Simulation summary

| Compound | Symmetry | Functional | DD-r2SCANH minimum direct gap minus fundamental gap [eV] |
|---|---|---|---|
| BaZnAsF | P4/nmm | DD-r2SCANH with spin-orbit coupling | 0.00 |
| orthorhombic MgGeN2 | - | DD-r2SCANH with spin-orbit coupling | 0.00 |
| double perovskite Ba2CaTeO6 | - | DD-r2SCANH with spin-orbit coupling | 0.00 |
| Lu2O3 | Ia-3, no. 206 | DD-r2SCANH with spin-orbit coupling | 0.00 |